First-principles data

When rhombohedral Ti3CrC4 (R-3m) is calculated with SCAN+rVV10, the net moment is 0.19 μB/atom. When orthorhombic Ti3Ag3Au (Cmmm) (-2.4% biaxial strain in (010), no Poisson relaxation) is calculated with r²SCAN, the net moment is 0.11 μB/atom. When cubic MnCo2Pb (Fm-3m) is calculated with GGA-PBEsol, the net moment is 1.27 μB/atom. When orthorhombic Zr2VNi4Si4 (Imm2) is calculated with HSE, the net moment is 0.10 μB/atom. When FeAu3C6N6 (P-31m) is calculated with r²SCAN, the net moment is 0.04 μB/atom. When Co3Fe (Pmmn) is calculated with r²SCAN, the net moment is 1.97 μB/atom. When monoclinic copper gallium oxide (Pm) is calculated with r2SCAN-L, the net moment is 0.03 μB/atom. When orthorhombic Mn2RuPd6 (Fmmm) is calculated with r²SCAN (remark: doubtful), the net moment is 0.70 μB/atom. When CrPt6Cu (I4/mmm) is calculated with r²SCAN, the net moment is 0.37 μB/atom. We ran HISS on cubic LaSm3N4 (Pm-3m) (under uniaxial strain of -1.2% in the [110] direction) and found that its net moment is 1.88 μB/atom. When rhombohedral MgLa2MoO6 (R-3) is calculated with AM05+SOC, the net moment is 0.20 μB/atom. We ran WC on Sr2FeO4 (I4/mmm) (spins parallel) and found that its net moment is 0.44 μB/atom.